First-principles data

Cs3I2F (No. 63) | r2SCAN+rVV10 | number of electrons in occupied 5p states per Cs atom 6.0 | cesium 5p band centre (filled states only, valence band top at zero) -7.27 eV | number of electrons in occupied 5p states per I atom 5.7 | iodine 5p band centre (filled states only, valence band top at zero) -0.90 eV | number of electrons in occupied 2p states per F atom 5.9 | fluorine 2p band centre (filled states only, valence band top at zero) -2.04 eV
Ba2ScMg2Bi4 (C2/m) | r2SCAN+rVV10 | R(450 nm) 44 % | R(550 nm) 40 % | R(633 nm) 38 % | R(650 nm) 39 %
Sc4Pt2CuAu (No. 166) | r2SCAN meta-GGA | NN Sc–Pt separation 2.76 angstrom | NN Sc–Cu separation 2.82 angstrom | NN Sc–Au separation 2.87 angstrom
In2Ga5Al (No. 2) | r2SCAN meta-GGA | worst-axis ρ0λ 11.2 ×10⁻¹⁶ Ω m²
LiCeHf2N4 (No. 63) | r2SCAN meta-GGA | Fermi-level DOS including spin-orbit effects 0.23 per eV per atom
YCu2AlSi (No. 107) | r2SCAN meta-GGA | hyperbolic window width 0.00 eV | average interband ε₂ between 800 and 2500 nm 18
SrAlO(BO3) (Pccn) | r2SCAN meta-GGA | NN B–O separation 1.36 angstrom | NN Al–O separation 1.75 angstrom | NN Sr–O separation 2.48 angstrom
Mg8Ag6Al (No. 148) | r2SCAN meta-GGA | electronic density of states at the Fermi level N(EF) 0.39 per eV per atom